Simulation summary

DFT-PBEsol run on SrAuAs (space group P-6m2) (remark: without LO-TO splitting) finished: highest phonon wavenumber at q = 0 (without LO–TO splitting) = 172 cm⁻¹
PET-MAD-S 1.6 (machine-learned potential) run on BaGa6 (space group P4/mmm) (remark: without LO-TO splitting) finished: highest phonon wavenumber at q = 0 (without LO–TO splitting) = 253 cm⁻¹
DFT-PBEsol run on orthorhombic Na2Ag2TiS4 (space group C222) (remark: without LO-TO splitting) finished: highest phonon wavenumber at q = 0 (without LO–TO splitting) = 411 cm⁻¹
DFT-PBEsol run on CuAl2-type AgIn2, (001)-plane biaxial strain: -2% (remark: without LO-TO splitting) finished: highest phonon wavenumber at q = 0 (without LO–TO splitting) = 171 cm⁻¹